Calculated properties

Q: What does r²SCAN+SOC give for orthorhombic Tl2PdF3Br in Amm2?
A: The ΔE_f is -1.46 eV/atom.

Task: estimate the rev-vdW-DF2 result for monoclinic Cs4Sn4BrCl11 in Pm.
Answer: ΔE_f -1.65 eV/atom

Q: What does SCAN+rVV10 give for rhombohedral SnGeSSe in R3m?
A: The ΔE_f is -0.31 eV/atom.

Task: estimate the MACE-MPA-0 (machine-learned potential) result for cubic VRh in Pm-3m.
Answer: ΔE_f -0.18 eV/atom

Q: What does PBEsol give for triclinic Mg2SnGeAs3P in P1?
A: The ΔE_f is -0.26 eV/atom.

Task: estimate the r2SCAN result for orthorhombic Ba2Sr2Li3AgAs4 in Imm2.
Answer: ΔE_f -1.13 eV/atom

Task: estimate the r²SCAN+D3(BJ) result for AuTeH in P-1.
Answer: ΔE_f 0.01 eV/atom

Task: estimate the LDA result for orthorhombic Mg3TeS2 in Cmc21 (remark: doubtful: it includes the strain energy of another functional's geometry).
Answer: ΔE_f -1.28 eV/atom

Q: What does r2SCAN give for rhombohedral FrYSe2 in R-3m?
A: The ΔE_f is -1.99 eV/atom.

Task: estimate the r2SCAN result for orthorhombic Zr4Nb4Al3Ga in Amm2.
Answer: ΔE_f -0.39 eV/atom

Q: What does LDA give for AuSi in Pnma (remark: doubtful: it includes the strain energy of another functional's geometry)?
A: The ΔE_f is 0.04 eV/atom.

Q: What does PBEsol give for hexagonal ZnP2 in P63/mmc?
A: The ΔE_f is 0.06 eV/atom.
Experimentally, ZnP2 (phase not stated) has a formation enthalpy of -101.7 kJ/mol, or -0.3513 eV/atom (298 K).

Task: estimate the r2SCAN result for tetragonal YTiNb2Ge2 in P4mm.
Answer: ΔE_f -0.59 eV/atom

Q: What does TM give for cubic Au3NbTe4 in P-43m?
A: The ΔE_f is -0.17 eV/atom.

Task: estimate the PBEsol result for hexagonal Al3P2As in P63mc.
Answer: ΔE_f -0.52 eV/atom

Q: What does HSE06 give for tetragonal HfNbSn in I4mm?
A: The ΔE_f is -0.27 eV/atom.

Q: What does r2SCAN give for orthorhombic FrPdH2 in Cmcm?
A: The ΔE_f is -0.30 eV/atom.

Q: What does PBEsol give for cubic MgAu2Sn in Fm-3m?
A: The ΔE_f is -0.33 eV/atom.

Q: What does PET-OMat-S (machine-learned potential) give for MoNi5 in P-62m?
A: The ΔE_f is -0.06 eV/atom.

Task: estimate the LDA result for trigonal Sn2TeS6 in P-31m.
Answer: ΔE_f -0.33 eV/atom

Q: What does PBEsol give for tetragonal Ti3Si4 in I4/mmm?
A: The ΔE_f is -0.46 eV/atom.

Q: What does optB88-vdW give for trigonal Mo3SnS7Te in P3m1 (remark: doubtful: it includes the strain energy of another functional's geometry)?
A: The ΔE_f is -0.66 eV/atom.

Task: estimate the LDA result for trigonal Ga3BN3P in P3m1.
Answer: ΔE_f -0.68 eV/atom

Q: What does PBEsol give for CaLu2SbN in P4/mmm?
A: The ΔE_f is -1.05 eV/atom.